First-principles data

crystal, case, method, remark, result
gas-phase reaction ScH3 + NH3 → ScH2(NH2) + H2, -, CCSD(T)//PBE0-D3(BJ), not checked against measurements, "reaction enthalpy change, ΔH_rxn (298 K) -124.9 kJ mol⁻¹"
am-InGaZnO4, "O atom (neighbours Ga at 1.87 Å (which has 4 O), Ga at 1.92 Å (4 O), In at 2.11 Å (5 O); 2.56 Å from the defect) at an O vacancy (charge +2; the missing O was bonded to 2 In and 2 Ga; nearest metals Ga at 2.2 Å, In at 2.3 Å, Ga at 2.3 Å, In at 2.7 Å and Zn at 3.0 Å)", r2SCAN with a full core hole, such values missed their lab check; a learned potential made the glass; includes a lasting rearrangement of the glass, O K-edge onset energy relative to that of the same atom in the defect-free cell -0.26 eV; O K-edge NEXAFS centroid shift referenced to the same atom without the defect -0.05 eV
silylation channel of the gas-phase TiF4 + SiH4 reaction leading to Ti(SiH3)F3 + HF, -, PW6B95-D3(BJ)//ωB97X-D3(BJ), not checked against measurements, activation enthalpy ΔH‡ at 298 K for the singlet pathway from isolated reactants 203.5 kJ mol⁻¹
SbF3 in the solid state, "molecular crystal, space group Ama2, 2 formula units per primitive cell", r2SCAN-D4//rev-vdW-DF2, "the same calculation in rev-vdW-DF2 missed its lab check on differences between like compounds; melting and decomposition are ignored; the crystal's bond lengths may be wrong, to judge by measurements", log10(p_vap/Pa) at 25 °C -5.4; log10(p_vap/Pa) at 150 °C 0.4; log10(p_vap/Pa) at 200 °C 1.8; log10(p_vap/Pa) at 250 °C 2.9; sublimation point at 1 Torr 487 K
lead-doped germanium (Fd-3m) with a substitutional dopant concentration of 6.8×10²⁰ cm⁻³ (1.56 at.%), "neutral dopants in a periodic supercell, undoped r2SCAN lattice parameters, without SOC, CBM taken at L", DFT (r2SCAN), not checked against measurements, impurity scattering potential for electrons (rms matrix element times cell volume) at q = 0.96 Å⁻¹ and 0.02 eV from the conduction band edge 40 eV Å³
gas-phase reaction Ru(acac)2 → Ru(acac) + acac, acac: acetylacetonato, PBE0-D3(BJ), -, "Ru-L bond length in the reactant (L = leaving ligand, bound through O) 1.992 Å; summed Wiberg-Mayer bond order to the departing ligand 0.92; QTAIM charge of the leaving ligand in the reactant -0.64 e; bond snapping energy (electronic, unrelaxed fragments) 525 kJ mol⁻¹"
amorphous phase of In-Ga-Zn-O with 3:1:2 cation stoichiometry, "O atom (neighbours In at 2.08 Å (which has 5 O), In at 2.08 Å (4 O), In at 2.18 Å (5 O); 3.31 Å from the defect) at an O vacancy (charge +1; the missing O was bonded to 2 In and 1 Ga; nearest metals In at 1.9 Å, In at 2.1 Å, Ga at 2.3 Å, In at 3.3 Å and In at 3.7 Å)", DFT (r2SCAN), a learned potential made the glass; it may ionize in a larger cell; this form is never the stable one in HSE06, spin-up minus spin-down s-electron count in the atomic PAW sphere 0.004 electrons; p-orbital spin population in the atom's PAW sphere 0.055 electrons
interstitial F in amorphous In-Ga-Zn oxide (In:Ga:Zn = 4:1:1), "at a site where it rests at charge -1 as a fluoride ion, with F bonded to Ga at 1.88 Å, In at 2.32 Å, Fermi level at the conduction band minimum, against ½F2", hybrid DFT (HSE06), a learned potential made the glass; not checked against measurements; one site in one model, formation energy in charge state -1 -2.57 eV
gaseous GaH2(NEt2), name: (diethylamido)dihydridogallium, B2GP-PLYP-D3(BJ)//ωB97X-D3(BJ), -, first vertical ionization energy 8.16 eV
β-Ga2O3, "oxygen self-interstitial adjacent to germanium on the gallium site, most stable geometry for each charge state", DD-r2SCAN, its two charges lie on unlike sites or axes; not checked against measurements, "trap level E_t − E_v (+/-) 3.36 eV; dε(+1/-1)/dP, referenced to the VBM 11 meV/GPa; pressure coefficient of the (+1/-1) transition level relative to the conduction band, as depth below the CBM 34 meV/GPa"
"substrate-free Hf0.5Zr0.5O2 film with a thickness of 5 cation layers, cut parallel to the (111) plane of the polar Pca21 crystal", "bare slab strained biaxially to -1.5%, with c as the polar axis and Hf planes alternating with Zr planes", r2SCAN+rVV10, the same calculation in HSE06 missed its lab check; the k-mesh can miss a band edge, ionization energy from the bulk VBM at the positive polar surface 6.31 eV; E_vac − E_VBM(bulk) at the negative polar surface 8.47 eV
hydroxyl-terminated α-Al2O3(0001) (15.3 μ-OH/nm²), "band of the bend of OH bonded to two Al and Hf (the higher in wavenumber of 2 such; 2 modes per cell) at the reacting site before the step O-H* + O-HfCl3* → (O)2HfCl2* + HCl (earlier: HfCl4 binds at O-H and loses Cl as HCl), cell area 1.4 nm²", DFT-PBEsol, "not checked against measurements; rough, from few k-points", "I_IR per cell (in-plane, x + y) 240 km/mol"